finite-field PBEsol predicts that those unreacted O-H bonds that were held in place (1 per cell) around the step O-H* + RuCpEt(CO)2 → O-Ru(C5H5)(CO)2* + C2H6 on α-cristobalite SiO2(101) surface with 4.9 single silanol groups per nm² (1.6 nm² cell) (remark: not checked against measurements; the product may have lower forms; each bond is taken as a local mode) has a combined infrared band strength of their stretches following the step, for polarisation normal to the surface of 1 km/mol.